Computed values

Crystal; Space group; experiment; Functional; Shear modulus of elasticity [GPa]; Young's modulus [GPa]
Ta5As4Se; P-6m2; -; DFT-r2SCAN; 112; 278
copper(II) metasilicate; Pmma; -; r2SCAN+U; 29; 73
Zr3Rh2IrIn3; P-6; -; DFT (LDA); 46; 126
BaTeF6; P212121; -; DFT-r2SCAN; 20; 51
Na3Li2Cu3Ti4O12; P-1; -; r2SCAN+U; 54; 141
Ti5Ge3; P63/mcm; -; DFT-r2SCAN; 89; 220
W6Mo4Tc3Al; P4/mmm; -; DFT-PBEsol; 135; 350
HgZn10Tl; I41/amd; -; DFT-PBEsol; 33; 87
Ta2W3Ge2Si8; I4/mmm; -; r2SCAN+rVV10; 181; 422
CsSi3As3; Pmn21; -; r2SCAN+rVV10; 19; 47
Ag4MoO5; I-4; -; r2SCAN+U; 7; 19
Ba2WO5; Pnma; -; DFT-r2SCAN; 48; 122
rhombohedral lead zirconium oxide; R3c; -; DFT-r2SCAN; 55; 136
elemental silicon; -; shear modulus = 64.1 GPa, Young's modulus = 163 GPa (single crystal, listed for {111} crack plane); DFT-r2SCAN; 69; 166
Ta2NbWMo2N4; Amm2; -; DFT-PBEsol; 182; 463
Ba4AlTaO8; P21/c; -; DFT-r2SCAN; 39; 101
lead(IV) oxide; I4/m; -; DFT-r2SCAN; 16; 45
Ir3Sn2Bi; P-62m; -; DFT-r2SCAN; 79; 204
Sc20Zr7N26; R3m; -; DFT-PBEsol; 167; 400
Y2Ge3; Fmmm; -; DFT-r2SCAN; 46; 115
Sc2TiB4N; R3m; -; DFT-r2SCAN; 211; 479
TaVO5; Pnma; -; r2SCAN+U+rVV10; 45; 120
SrSn2S3; Imm2; -; r2SCAN+rVV10; 25; 62
LuHf3Be4Ge3Si; P-6m2; -; DFT-r2SCAN; 111; 260
Li2ZnGeS4; I-4; -; DFT-r2SCAN; 22; 58
LaNiSb; F-43m; -; DFT-r2SCAN; 37; 96
CuB4As3S2; I-4m2; -; DFT-r2SCAN; 99; 237
Sc2PdSi3; Fmmm; -; DFT-r2SCAN; 62; 156
Pt13Ag3; P-6m2; -; DFT-r2SCAN; 61; 167
TlNi8F24; Pm-3; -; DFT-r2SCAN; 34; 87
SnGeSe2; Cm; -; DFT-r2SCAN; 19; 48
scandium oxide fluoride; Pmn21; -; DFT-r2SCAN; 77; 199